Task: estimate the the study of adsorption in HSE06 (starting from r2SCAN's structures) result for the (100) half-Heusler ThPtSn surface (slab: large).
Answer: HSE06 adsorption energy of CO -1.12 eV

Q: What does the study of adsorption in HSE06 (starting from r2SCAN's structures) give for the (10-10) Ba3HfTi2O9 surface (P-3m1, No. 164) (slab: large)?
A: The HSE06 adsorption energy of CO is -0.21 eV.

Q: What does the study of adsorption in HSE06 (starting from r2SCAN's structures) give for the (112) Li2CuAlP2 surface (P-4m2, No. 115) (slab: large)?
A: The HSE06 adsorption energy of CO is -0.43 eV.

Q: What does the study of adsorption in HSE06 (starting from r2SCAN's structures) give for the (001) Pt8PTe7 surface (Cm, No. 8) (remark: on one of two sides that nearly tie)?
A: The HSE06 adsorption energy of CO is 0.05 eV and the difference in adsorption energy (H minus CO) at the HSE06 level is -0.28 eV.

Q: What does the study of adsorption in HSE06 (starting from r2SCAN's structures) give for the (001) LaBi2CuO4Br2 surface (I-4m2, No. 119) (slab: large)?
A: The HSE06 adsorption energy of CO is -0.77 eV.